Crystal & Method & Remark & Work of separation [J m⁻²] \\
\hline
Σ5 (210)[001] symmetric tilt grain boundary in CsCl-type NiAl & r²SCAN & not checked against measurements & 3.28 \\